Simulation summary

ordered K₀.₂₅Rb₀.₇₅Cl₂F (I4/mmm)
functional: HSE12
remark: doubtful: it includes the strain energy of another functional's geometry
energy of mixing from RbCl2F and KCl2F in the P4/mmm structure: 1.151 meV/atom

KRbCl4F2 (P4/mmm)
functional: PET-MAD-S 1.6+D3(BJ) (machine-learned potential)
energy of mixing from RbCl2F and KCl2F in the P4/mmm structure: 4.827 meV/atom